Task: estimate the r2SCAN+rVV10 result for potassium calcium neptunium telluride (K$_2$CaNpTe$_4$) (P2/m).
Answer: average K Bader charge 0.79 e, average Ca Bader charge 1.47 e, average Np Bader charge 1.75 e and average Te Bader charge -1.20 e

Q: What does r2SCAN meta-GGA give for β-ThNi$_2$P$_2$?
A: The average Th Bader charge is 1.90 e, the average Ni Bader charge is -0.12 e and the average P Bader charge is -0.83 e.

Task: estimate the r2SCAN+rVV10 result for intermetallic LaPt$_4$Bi$_{12}$ (Im-3).
Answer: average La Bader charge 1.45 e, average Pt Bader charge -0.89 e and average Bi Bader charge 0.18 e

Task: estimate the r2SCAN+rVV10 result for C$_{16}$H$_{11}$OCl (P1).
Answer: average C Bader charge 0.05 e, average H Bader charge 0.07 e, average O Bader charge -1.21 e and average Cl Bader charge -0.26 e

Q: What does r2SCAN meta-GGA give for RaRuTeO$_6$ (P312)?
A: The average Ra Bader charge is 1.75 e, the average Ru Bader charge is 1.89 e, the average Te Bader charge is 3.30 e and the average O Bader charge is -1.16 e.

Task: estimate the r2SCAN+rVV10 result for CaAg$_2$SiSe$_4$ (I222).
Answer: average Ag Bader charge 0.32 e, average Ca Bader charge 1.56 e, average Si Bader charge 2.22 e and average Se Bader charge -1.10 e

Task: estimate the r2SCAN meta-GGA result for yttrium cobalt silicide (Y$_3$Co$_2$Si$_7$) (Amm2).
Answer: average Y Bader charge 1.63 e, average Co Bader charge -1.10 e and average Si Bader charge -0.39 e

Task: estimate the r2SCAN+rVV10 result for cesium thallium lanthanum iodide (CsTl$_2$LaI$_6$) (R3).
Answer: average Cs Bader charge 0.84 e, average Tl Bader charge 0.60 e, average La Bader charge 1.89 e and average I Bader charge -0.66 e

Q: What does r2SCAN meta-GGA give for intermetallic BaZn$_2$Ga$_6$ (P4/mmm)?
A: The average Ba Bader charge is 1.24 e, the average Zn Bader charge is -0.13 e and the average Ga Bader charge is -0.16 e.

Task: estimate the r2SCAN+U result for NiV$_2$O$_4$(SeO$_3$)$_2$ (P-1).
Answer: average Ni Bader charge 1.45 e, average V Bader charge 2.33 e, average Se Bader charge 2.15 e and average O Bader charge -1.04 e

Q: What does r2SCAN meta-GGA give for Ca2Pd6SiB (R-3m)?
A: The average Ca Bader charge is 1.44 e, the average Pd Bader charge is -0.57 e, the average Si Bader charge is 0.41 e and the average B Bader charge is 0.11 e.

Q: What does r2SCAN meta-GGA give for yttrium palladium arsenide (Y$_2$PdAs$_2$) (P6$_3$mc)?
A: The average Y Bader charge is 1.81 e, the average Pd Bader charge is -0.78 e and the average As Bader charge is -1.43 e.